Computed values

clean MgO(100) surface, In atom (bonded to 3 C, and to O of the surface) of intact adsorbed InMe3, coverage 0.71 per nm²
functional: r²SCAN+rVV10
shortest In–C bond length: 2.19 Å
longest In-C bond distance: 2.20 Å
In–O(surf) bond length: 2.30 Å
Δz above the uppermost heavy atom of the adsorbate-free surface: 2.4 Å